According to PBEsol, tetragonal strontium hafnate [I4/mcm, No. 140] ((110) in-plane biaxial strain of +1.5%) (remark: without LO-TO splitting) has a maximum zone-center phonon frequency (no LO-TO splitting) of 794 cm-1.
At the PBEsol level, chalcopyrite AgTlSe2 [I-42d] (-2.25% biaxial strain in the (100) plane, other dimensions held) (remark: without LO-TO splitting) shows a maximum zone-center phonon frequency (no LO-TO splitting) of 193 cm-1.